Computed values

MACE-MPA-0 (machine-learned potential) predicts that MgZnO2 (Cm) has an average volume per atom of 12.3 Å³ per atom.